Simulation summary

1. bixbyite diindium trioxide (Ia-3), H<sub>i</sub>–V<sub>In</sub> pair, q = -2, 6-fold coordinated In site, host In–O bond lengths 2.13–2.23 Å: r2SCAN (remark: such values missed their lab check, which had only other elements) In 3d binding energy shift relative to defect-free bulk in the initial-state approximation (single atom 3.1 Å from the defect centre) -0.59 eV, mean initial-state In 3d binding energy shift of 2 atoms at 3.3 Å from the defect centre, relative to the pristine crystal -0.37 eV, indium 3d initial-state core-level shift (CLS) in binding energy with respect to the pristine crystal, for the one atom with the lower value among 2 inequivalent types 3.5 Å from the center of the defect -0.87 eV, initial-state In 3d core-level binding energy shift relative to the pristine crystal for an atom 3.5 Å from the defect center (higher value of 2 inequivalent site types at that distance) -0.65 eV, In 3d binding energy shift relative to defect-free bulk in the initial-state approximation (single atom 3.6 Å from the defect centre) -0.94 eV, indium 3d initial-state core-level shift (CLS) in binding energy with respect to the pristine crystal, for the one atom with the lower value among 2 inequivalent types 3.8 Å from the center of the defect -1.01 eV
2. indium gallium zinc oxide (P2/m), V<sub>O</sub>–Al<sub>Ga</sub> pair, Ga and Zn in ordered rows, +2 charge state, oxygen site bonded to 1 Ga at 1.94 Å and 3 In at 2.21–2.23 Å: r2SCAN (remark: such values missed their lab check, which had only other elements) In 3d binding energy shift relative to defect-free bulk in the initial-state approximation (single atom 3.1 Å from the defect centre) 0.90 eV, mean initial-state In 3d binding energy shift of 2 atoms at 3.2 Å from the defect centre, relative to the pristine crystal 0.98 eV, mean initial-state Ga 2p binding energy shift of 2 atoms at 3.3 Å from the defect centre, relative to the pristine crystal 0.55 eV, mean initial-state Zn 2p binding energy shift of 2 atoms at 4.0 Å from the defect centre, relative to the pristine crystal 0.88 eV, Ga 2p binding energy shift relative to defect-free bulk in the initial-state approximation (single atom 4.0 Å from the defect centre) 0.89 eV